With HSE06, we obtain for Ca2NbO4 [I4/mmm] (remark: without LO-TO splitting) a highest Γ-point phonon frequency of 671 1/cm.